Crystal  Symmetry  System  Method  Remark  Ionization energy [eV]
Fr2NaAlCl6  Fm-3m  (110) surface, 14.6 Å film  sX-LDA  -  7.4
ordered Ga0.8Al0.2P0.8Sb0.2  Cm  (010) surface plane, 5.9 Å thick  HSE06  -  5.7
ordered WSe1.5Te0.5  P2/m  ultrathin sheet, 2 ML  sX-LDA  -  5.0
ordered PbSe0.4Te0.6  Immm  (100) surface plane, 6.7 Å thick  r2SCAN+rVV10  doubtful: the cells may differ in a second way, such as a distortion that only some of them made, so their differences needn't come from the stated change  4.7
InAl2P2Sb  Imm2  (010) surface, 12.4 Å film  HSE06  -  4.8
La2GeI2  R-3m  sheet, 1 layer  LDA  -  5.1
MgLaNO  Pca2_1  (100) surface plane, 8.5 Å thick  AM05  -  3.2
KTaO3  C2/c  (110) surface, 7.8 Å film  r2SCAN  -  5.4
WReS4  -  sheet  LDA  -  5.9
Ba2Cu2O3  C2/m  (100) surface plane, 19.4 Å thick  r2SCAN  -  3.5
Al3As2Sb  Pmn2_1  (100) surface plane, 12.4 Å thick  PBEsol  -  5.2
KIO2F2  Pca2_1  (100) surface plane, 4.1 Å thick  PBEsol  -  7.0
CuBSSe  Cc  (010) surface plane, 10.8 Å thick  BEEF-vdW  -  5.4
Ba3In2As4  C2/m  (010) surface plane, 8.8 Å thick  r2SCAN  -  3.8
Y2CN2O2  P-3m1  (11-20) surface, 7.4 Å film  MVS  -  4.9
CsBiSTe  R3m  (11-20) surface, 10.9 Å film  HLE17  -  4.8
Pb2HgS2I2  C2/m  (010) surface, 11.1 Å film  TM  -  5.8
RbAuCdS2  Pcca  (001) surface plane, 10.4 Å thick  PBEsol  -  3.7
Tl5F3Br2  C2/m  (010) surface plane, 6.4 Å thick  HSE03+SOC  -  5.8
ordered Sn0.5Ge0.5Se2  C2/c  ultrathin sheet, 1L  r2SCAN+D3(BJ)  -  6.1
Ga5NP3As  R3m  (11-20) surface plane, 7.5 Å thick  HSE06  -  5.7
Rb2MoO2S2  C2/c  (001) surface plane, 8.4 Å thick  HSE06  -  6.3
Gd2SCl4  C2/c  (001) surface plane, 6.8 Å thick  HISS  -  6.5
TlInF3  C2/m  (110) surface plane, 12.5 Å thick  HSEsol  -  6.5
NaAuC2  P4/mmm  (110) surface plane, 5.3 Å thick  TASK  -  5.6
Cs2TeI4  I4/mmm  (101) surface plane, 19.3 Å thick  HSE06  -  5.5
RbClF  I4/mmm  (100) surface plane, 7.9 Å thick  PBEsol  -  5.0
imiterite (Ag2HgS2)  P21/c  (010) surface, 7.9 Å film  r2SCAN+SOC  -  5.5
ordered MoS1.5Se0.5  Pmc2_1  ultrathin sheet, 1L  r2SCAN+D3(BJ)  doubtful  6.2
Rb2AuCuTe2  -  (100) thin film, thickness ≈ 8 Å, indices referred to the ordered cell  r2SCAN  -  3.5
SrNiH6  R-3m  (11-20) surface plane, 11.6 Å thick  r2SCAN  -  5.8
Na2MgSnSe4  I-4  (100) surface plane, 6.9 Å thick  LDA  -  5.8